Calculated properties

Q: What does r2SCAN+rVV10 give for bismuth selenide chloride (No. 62)?
A: The formation enthalpy is -0.8 eV per atom.

Task: estimate the r²SCAN result for Ti<sub>5</sub>Sn<sub>3</sub>Se (No. 193).
Answer: formation enthalpy -0.6 eV per atom

Task: estimate the GGA-PBE result for BaSrIn<sub>4</sub>P<sub>4</sub> (No. 164).
Answer: formation enthalpy -0.6 eV per atom

Task: estimate the r²SCAN result for LiLuTl<sub>2</sub> (No. 123).
Answer: formation enthalpy -0.3 eV per atom

Task: estimate the HSE result for PIN (No. 38).
Answer: formation enthalpy -1.8 eV per atom

Task: estimate the r2SCAN+rVV10 result for Cs<sub>2</sub>GeTeS<sub>2</sub> (No. 12).
Answer: formation enthalpy -1.0 eV per atom

Q: What does r²SCAN give for Ca<sub>3</sub>Ga<sub>2</sub>P<sub>4</sub> (No. 15)?
A: The formation enthalpy is -1.1 eV per atom.

Q: What does r²SCAN give for potassium tetrahydridoborate (No. 156)?
A: The formation enthalpy is -0.4 eV per atom.
Measurements on KBH4 (Fm-3m) find a formation enthalpy of -227.4 kJ/mol (298 K).

Q: What does r²SCAN give for LaPtPb (P-62m)?
A: The formation enthalpy is -1.0 eV per atom.

Q: What does r2SCAN+D4 give for LuSeBr (No. 59)?
A: The formation enthalpy is -2.1 eV per atom.

Q: What does r2SCAN+rVV10 give for HgGaAlTe4 (I-4)?
A: The formation enthalpy is -0.4 eV per atom.

Task: estimate the r2SCAN+rVV10 result for KAs<sub>2</sub>F<sub>7</sub> (No. 42).
Answer: formation enthalpy -2.5 eV per atom

Task: estimate the r2SCAN+D4 result for GaOF (P41212).
Answer: formation enthalpy -2.5 eV per atom

Q: What does r2SCAN+rVV10 give for Rb<sub>2</sub>HgS<sub>2</sub> (No. 139)?
A: The formation enthalpy is -1.0 eV per atom.

Task: estimate the r²SCAN result for Ge<sub>3</sub>Se<sub>2</sub>Br<sub>2</sub> (No. 4).
Answer: formation enthalpy -0.3 eV per atom

Q: What does r²SCAN give for PbHf<sub>2</sub>O<sub>5</sub> (No. 38)?
A: The formation enthalpy is -3.1 eV per atom.

Q: What does r²SCAN give for Mg<sub>8</sub>PdHg (No. 123)?
A: The formation enthalpy is -0.2 eV per atom.

Q: What does HSE give for cadmium orthogermanate (No. 139)?
A: The formation enthalpy is -1.2 eV per atom.

Task: estimate the r2SCAN+rVV10 result for CsCuO (Cmcm).
Answer: formation enthalpy -1.0 eV per atom

Task: estimate the HSE result for PO<sub>2</sub> (No. 9).
Answer: formation enthalpy -1.9 eV per atom

Task: estimate the r2SCAN+rVV10 result for Li2ZrP2 (P-3m1).
Answer: formation enthalpy -1.1 eV per atom

Task: estimate the r²SCAN result for KPdP (No. 123).
Answer: formation enthalpy -0.5 eV per atom

Task: estimate the r2SCAN+U result for LiYMo<sub>3</sub>O<sub>8</sub> (No. 156).
Answer: formation enthalpy -2.4 eV per atom

Task: estimate the r²SCAN result for Rb<sub>2</sub>NiH<sub>4</sub> (No. 139).
Answer: formation enthalpy -0.2 eV per atom

Task: estimate the r²SCAN result for potassium isocyanate (No. 166).
Answer: formation enthalpy -1.1 eV per atom

Task: estimate the r²SCAN result for thoreaulite (SnTa<sub>2</sub>O<sub>6</sub>).
Answer: formation enthalpy -2.7 eV per atom

Q: What does r2SCAN+rVV10 give for Cd2SbP2Br (C2/c)?
A: The formation enthalpy is -0.3 eV per atom.

Q: What does r2SCAN+rVV10 give for Ba(IO<sub>3</sub>)(NO<sub>3</sub>) (No. 31)?
A: The formation enthalpy is -1.1 eV per atom.

Task: estimate the r²SCAN result for CsAgMoO<sub>4</sub> (No. 82).
Answer: formation enthalpy -1.8 eV per atom

Task: estimate the HSE result for Ca<sub>2</sub>AsH (No. 63).
Answer: formation enthalpy -1.1 eV per atom

Task: estimate the r²SCAN result for Cs<sub>2</sub>BrClF<sub>2</sub> (No. 63).
Answer: formation enthalpy -2.0 eV per atom

Q: What does GGA-PBE give for MgOsGa2 (P42/mnm)?
A: The formation enthalpy is -0.2 eV per atom.